First-principles data

r2SCAN with hybrid band edges predicts that an amorphous Si0.7Zn0.3O1.7/3C-SiC gate stack (remark: a learned potential made the glass; this method failed its lab check) has an electron injection barrier of 2.589 eV and a hole injection barrier of 2.79 eV. r2SCAN+rVV10 gives a tetragonal zinc tin arsenide (110)/tetragonal cadmium tin phosphide (110) heterostructure (remark: not checked against measurements) a VBM of the film relative to the substrate of 0.40 eV and a CBM of the film relative to the substrate of -0.16 eV. r2SCAN with hybrid band edges predicts that an amorphous Al0.8Mg0.2O1.4/4H-SiC gate stack (remark: a learned potential made the glass) has a hole injection barrier of 2.891 eV. HSE06 with spin–orbit coupling predicts that the interface of In0.75Ga0.25As0.5625P0.4375 with indium phosphide, (001) orientation, at the in-plane lattice constant of InP has a CBM of the second layer relative to the first layer of 0.214 eV, a VBM of the first layer relative to the second layer of 0.277 eV, a computed band gap of the first layer of 0.894 eV and a computed band gap of the second layer of 1.384 eV. r2SCAN with HSE06 band edges predicts that the HfNi2Ga/AlGaN2(000-1) interface (remark: this method failed its lab check) has a Schottky barrier height for electrons of 1.66 eV and a Schottky barrier height for holes of 2.53 eV. r2SCAN with HSE06 band edges predicts that ZrRu on GaN(0001) (remark: this method failed its lab check) has a Schottky barrier height for electrons of 0.20 eV and a Schottky barrier height for holes of 2.95 eV. r2SCAN predicts that NiSi(100)/Si(111) interface with Al substituted for Si (1.3 x 10^14 cm^-2) (remark: the contact is strongly strained; an idealized interface; this method failed its lab check) has an energy relative to the main interface site (Si site, third atomic layer of NiSi) of 0.08 eV and an energy difference ΔE (Si site in the bulk-like region of NiSi minus main interfacial site) of 0.41 eV. r2SCAN with HSE06 band edges gives WNi4 on InGaP2(001) (remark: this method failed its lab check) a Schottky barrier height for electrons of 0.71 eV and a Schottky barrier height for holes of 1.02 eV.